Computed values

Q: What does GGA-PBEsol give for the (001) surface of CaSn2Te3 (space group Immm) (13.4 Å film)?
A: The VBM depth below vacuum is 4.75 eV.

Q: What does GGA-PBEsol give for Pb₂CdSeTe₂(112̄0) (space group P3m1, trigonal) (4.4 Å thick film)?
A: The VBM depth below vacuum is 4.93 eV.

Task: estimate the BEEF-vdW result for the Te_S defect (site 1 of 3) in a sheet of Hf₂Pt₂S₃Se₅ (sublattice concentration 1/9).
Answer: VBM depth below vacuum 5.89 eV

Task: estimate the HSEsol result for a two-dimensional crystal of NbTeSeI₂ (space group C2/m, monoclinic) (1-layer-thick film).
Answer: VBM depth below vacuum 5.46 eV

Task: estimate the r2SCAN+D3(BJ) result for a two-dimensional crystal of AuAsTe (space group Pca2₁, orthorhombic) (2 layers thick).
Answer: VBM depth below vacuum 4.82 eV

Q: What does rev-vdW-DF2 give for a two-dimensional crystal of BaSbSe₂F (space group P2₁/c, monoclinic) (1-layer-thick film)?
A: The VBM depth below vacuum is 5.66 eV.

Q: What does LAK give for SrBe₂P₂(101) (space group I4/mmm, tetragonal) (10.5 Å thick film)?
A: The VBM depth below vacuum is 5.08 eV.

Task: estimate the r2SCAN meta-GGA result for the neutral V_Zr defect in a sheet of Zr₂TiS₆ (supercell of 27 atoms) (remark: doubtful).
Answer: VBM depth below vacuum 6.70 eV